Calculated properties

rev-vdW-DF2 gives rhombohedral TiVCN (space group R3m, no. 160) a density of states within about 0.2 eV of the Fermi level of 0.428 states/eV per atom and a mean Fermi velocity of 4.210 10⁵ m/s. LDA predicts that orthorhombic yttrium titanium cobalt hydride (YTi2CoH6) (space group Amm2, no. 38) has a density of states within about 0.2 eV of the Fermi level of 0.473 states/eV per atom. RPBE gives orthorhombic Fe-Pt-Ni compound FePtNi2 (space group Pmma, no. 51) a density of states within about 0.2 eV of the Fermi level of 0.725 states/eV per atom, a spin polarisation near the Fermi level of -55.45 % and a largest spin moment on one atom of 2.986 μB. PBEsol predicts that WRu (space group P4/mmm) has a density of states within about 0.2 eV of the Fermi level of 0.980 states/eV per atom, a mean Fermi velocity of 6.036 10⁵ m/s, a shear modulus (Hill average) of 145.7 GPa, a Young's modulus (Hill average) of 381.0 GPa, an elastic constant C11 of 592.6 GPa and an elastic constant C12 of 140.2 GPa.